DFT results

Task: estimate the PET-OMAD-S (machine-learned potential) result for rhombohedral Cd-La-Ag compound CdLaAg2 (space group No. 166).
Answer: elastic constant C44 21.18 GPa, ν (Hill average) 0.366, isotropic aggregate V_P 3.147 km s⁻¹, S-wave velocity of the polycrystalline material 1.448 km s⁻¹ and Debye temperature from elastic wave velocities 169.7 K

Q: What does PET-OMat-S (machine-learned potential) give for rhombohedral Hf-Bi compound Hf3Bi2 (space group No. 166)?
A: The elastic constant C44 is 42.36 GPa, the ν (Hill average) is 0.290, the isotropic aggregate V_P is 3.238 km s⁻¹, the S-wave velocity of the polycrystalline material is 1.760 km s⁻¹ and the Debye temperature from elastic wave velocities is 198.2 K.

Q: What does MACE-MPA-0+D3(BJ) (machine-learned potential) give for tetragonal Ca2NaPO (space group No. 123)?
A: The elastic constant C44 is 34.40 GPa, the ν (Hill average) is 0.222, the isotropic aggregate V_P is 6.767 km s⁻¹, the S-wave velocity of the polycrystalline material is 4.046 km s⁻¹ and the Debye temperature from elastic wave velocities is 503.2 K.

Task: estimate the PET-OMat-S (machine-learned potential) result for trigonal iridium silicide (Ir2Si3) (space group No. 164).
Answer: elastic constant C44 49.14 GPa, ν (Hill average) 0.382, isotropic aggregate V_P 4.856 km s⁻¹, S-wave velocity of the polycrystalline material 2.123 km s⁻¹ and Debye temperature from elastic wave velocities 290.6 K

Q: What does SevenNet-l3i5 (machine-learned potential) give for Ta4TiN5 (space group P-6m2)?
A: The elastic constant C44 is 155.8 GPa, the ν (Hill average) is 0.259, the isotropic aggregate V_P is 6.551 km s⁻¹, the S-wave velocity of the polycrystalline material is 3.738 km s⁻¹ and the Debye temperature from elastic wave velocities is 560.0 K.

Q: What does DFT-PBEsol give for trigonal Ga6PAs2Sb3 (space group No. 156)?
A: The elastic constant C44 is 32.06 GPa, the ν (Hill average) is 0.256, the empirically predicted hardness H_V is 5.249 GPa, the isotropic aggregate V_P is 4.470 km s⁻¹, the S-wave velocity of the polycrystalline material is 2.558 km s⁻¹ and the Debye temperature from elastic wave velocities is 288.9 K.

Q: What does MACE-MPA-0 (machine-learned potential) give for tetragonal cesium silver bromide (Cs3AgBr2) (space group No. 139)?
A: The elastic constant C44 is 1.96 GPa, the ν (Hill average) is 0.279, the isotropic aggregate V_P is 1.764 km s⁻¹, the S-wave velocity of the polycrystalline material is 0.977 km s⁻¹ and the Debye temperature from elastic wave velocities is 86.35 K.

Q: What does PET-OMat-S (machine-learned potential) give for tetragonal Nb-Cu compound NbCu2 (space group No. 139)?
A: The elastic constant C44 is 92.95 GPa, the ν (Hill average) is 0.332, the isotropic aggregate V_P is 5.100 km s⁻¹, the S-wave velocity of the polycrystalline material is 2.557 km s⁻¹ and the Debye temperature from elastic wave velocities is 354.1 K.